Calculations on Li4HgN2 in R-3m with DFT (LDA) yield an average electron effective mass of 0.50 m0.
Calculations on MgZn3Se3Te in P3m1 with DFT (PBEsol) yield an average electron effective mass of 0.11 m0.
With SCAN, we obtain for NaAg3SnSe4 in P-43m (remark: doubtful) an average electron effective mass of 0.25 m0.
With hybrid DFT (HSE06), we obtain for TlIn4Br5 in Immm (remark: doubtful) an average electron effective mass of 0.30 m0.
Calculations on Cd2SnSe3S in Cm with DFT (r2SCAN) yield an average electron effective mass of 0.19 m0.
With r²SCAN+D3(BJ), we obtain for Na2RaSiS4 in I-42m an average electron effective mass of 0.48 m0.
Calculations on Al2BP2As in I-4m2 with DFT (PBEsol) yield an average electron effective mass of 0.31 m0.
Calculations on MgCd2HgS4 in P3m1 with HISS+SOC yield an average electron effective mass of 0.19 m0.
Calculations on K4Li4Te3Se in Pm with DFT (r2SCAN) yield an average electron effective mass of 0.28 m0.
With DFT (PBEsol), we obtain for TiSiO4 in Pnc2 an average electron effective mass of 2.28 m0.
Calculations on Sr3CaS2O2 in P4/mmm with DFT (PBEsol) yield an average electron effective mass of 0.41 m0.
With LDA+U, we obtain for PtHgF6 in R-3 (remark: doubtful) an average electron effective mass of 0.60 m0.